Computed values

With r2SCAN+rVV10, we obtain for K2Sn2S5 (space group No. 15) a K 3p PDOS per atom integrated over occupied states of 6.0, a K 3p-band center vs. VBM (occupied states) of -12.71 eV, a Sn 5s PDOS per atom integrated over occupied states of 1.2, a Sn 5s-band center vs. VBM (occupied states) of -7.71 eV, a Sn 5p PDOS per atom integrated over occupied states of 2.0 and a S 3p PDOS per atom integrated over occupied states of 4.8.
Calculations on MgInGaS4 (space group No. 74) with r2SCAN yield an In 5s PDOS per atom integrated over occupied states of 0.9, an In 5s-band center vs. VBM (occupied states) of -6.04 eV, an In 5p PDOS per atom integrated over occupied states of 1.6, a Ga 4s PDOS per atom integrated over occupied states of 1.0, a Ga 4s-band center vs. VBM (occupied states) of -7.43 eV and a Ga 4p PDOS per atom integrated over occupied states of 1.6.
With r2SCAN+rVV10, we obtain for C16H32CuN14O6 (space group P-1) a N 2p PDOS per atom integrated over occupied states of 3.3, a N 2p-band center vs. VBM (occupied states) of -5.47 eV, a H 1s PDOS per atom integrated over occupied states of 0.6 and a H 1s-band center vs. VBM (occupied states) of -6.59 eV.
Calculations on CrCo5 (space group C2/m) with r2SCAN yield a Cr 3d PDOS per atom integrated over occupied states of 5.0, a centroid of the occupied Cr 3d PDOS (EF = 0) of -2.89 eV, a Co 3d PDOS per atom integrated over occupied states of 7.8 and a centroid of the occupied Co 3d PDOS (EF = 0) of -2.91 eV.
With r2SCAN, we obtain for Ca5Cd3 (space group No. 123) a Cd 4d PDOS per atom integrated over occupied states of 10 and a centroid of the occupied Cd 4d PDOS (EF = 0) of -8.91 eV.
Calculations on Sc4RhIn3 (space group No. 123) with r2SCAN yield a Sc 3d PDOS per atom integrated over occupied states of 1.8, a centroid of the occupied Sc 3d PDOS (EF = 0) of -1.89 eV, a Rh 4d PDOS per atom integrated over occupied states of 8.4, a centroid of the occupied Rh 4d PDOS (EF = 0) of -3.16 eV, an In 5s PDOS per atom integrated over occupied states of 1.2 and a centroid of the occupied In 5s PDOS (EF = 0) of -5.91 eV.
Calculations on Sr2Cu4AuGe3 (space group No. 115) with r2SCAN yield a Cu 3d PDOS per atom integrated over occupied states of 9.7, a centroid of the occupied Cu 3d PDOS (EF = 0) of -3.12 eV, an Au 5d PDOS per atom integrated over occupied states of 9.8, a centroid of the occupied Au 5d PDOS (EF = 0) of -4.87 eV, a Ge 4s PDOS per atom integrated over occupied states of 1.6 and a centroid of the occupied Ge 4s PDOS (EF = 0) of -8.54 eV.
Calculations on La5Mg2In (space group No. 139) with r2SCAN yield a La 5d PDOS per atom integrated over occupied states of 2.4, a centroid of the occupied La 5d PDOS (EF = 0) of -1.05 eV, a La 4f PDOS per atom integrated over occupied states of 0.1, a centroid of the occupied La 4f PDOS (EF = 0) of -0.64 eV, an In 5s PDOS per atom integrated over occupied states of 1.2 and a centroid of the occupied In 5s PDOS (EF = 0) of -5.26 eV.